According to r2SCAN meta-GGA, polar orthorhombic ZrO<sub>2</sub> (space group 29) with a cation-site Ce fraction of 12.5% ((111) film at -2% biaxial strain, one quasi-random Zr28Ce4O64 cell, uniform polarization reversal with oxygen crossing the cation planes, through Pbcm) (remark: not checked against measurements) has a ferroelectric switching barrier of 131.7 meV per formula unit, an end-point energy difference of the switching path (final minus initial) at fixed dopant arrangement of 6.6 meV per formula unit and a half the switched polarization along c of 70.9 μC cm⁻².
At the r²SCAN+rVV10 level, polar orthorhombic ZrO<sub>2</sub> (space group 29) with a cation-site Ti fraction of 12.5% ((001) film at +2% biaxial strain, one quasi-random Zr28Ti4O64 cell, uniform polarization reversal with the polar and spacer layers swapping roles) (remark: not checked against measurements; the path passes a structure below both polar states) shows a ferroelectric switching barrier of 0.8 meV per formula unit.
At the HSE06 on r²SCAN+rVV10 geometries level, wurtzite AlN doped with O (6.25% of anion sites), charge-compensated by cation vacancies (2.08% of cation sites) ((0001) film at +1% biaxial strain, Al47N45O3 cell, uniform polarization reversal through the layered hexagonal structure) (remark: not checked against measurements) shows a ferroelectric switching barrier of 329.1 meV per formula unit.
According to r2SCAN meta-GGA, AlN (wurtzite), Ga content 16.7% and La content 16.7% of cation sites (stress-free, one quasi-random Al32Ga8La8N48 cell, uniform polarization reversal through the layered hexagonal structure) (remark: not checked against measurements) has a ferroelectric switching barrier of 348.7 meV per formula unit, an end-point energy difference of the switching path (final minus initial) at fixed dopant arrangement of 6.1 meV per formula unit and a half the switched polarization along c of 121.2 μC cm⁻².
At the HSE06 on r²SCAN+rVV10 geometries level, polar orthorhombic HfO<sub>2</sub> (space group 29) with a cation-site Ti fraction of 12.5% ((001) film at -2% biaxial strain, one quasi-random Hf28Ti4O64 cell, uniform polarization reversal through the tetragonal structure) (remark: not checked against measurements; the tetragonal structure is distorted) shows a ferroelectric switching barrier of 85.8 meV per formula unit.
At the DFT (PBEsol) level, polar orthorhombic (Pca21) Hf<sub>0.5</sub>Zr<sub>0.5</sub>O<sub>2</sub> with Ba on 3.12% of the cation sites and compensating vacancies on 1.56% of the O sites ((111) film at +3% biaxial strain, one quasi-random Zr16Hf15BaO63 cell, uniform polarization reversal with oxygen crossing the cation planes, through Pbcm) (remark: not checked against measurements) shows a ferroelectric switching barrier of 160.8 meV per formula unit, an end-point energy difference of the switching path (final minus initial) at fixed dopant arrangement of 0.9 meV per formula unit and a half the switched polarization along c of 72.2 μC cm⁻².
At the DFT (PBEsol) level, ZrO<sub>2</sub>:(La,Ta) in the polar Pca2₁ phase, on 6.25% and 6.25% of cation sites respectively ((001) film at +2% biaxial strain, one quasi-random Zr28La2Ta2O64 cell, uniform polarization reversal with oxygen crossing the cation planes, through Pbcm) (remark: not checked against measurements) shows a ferroelectric switching barrier of 139.7 meV per formula unit, an end-point energy difference of the switching path (final minus initial) at fixed dopant arrangement of -1.2 meV per formula unit and a half the switched polarization along c of 71.4 μC cm⁻².
At the DFT (PBEsol) level, polar orthorhombic (Pca21) ZrO<sub>2</sub> with Sr on 6.25% of the cation sites and compensating vacancies on 3.12% of the O sites ((111) film at -2% biaxial strain, one quasi-random Zr30Sr2O62 cell, lowest unconstrained path found for polarization reversal in 32 formula units) (remark: not checked against measurements; the path passes a structure below both polar states) shows a ferroelectric switching barrier of 19.8 meV per formula unit.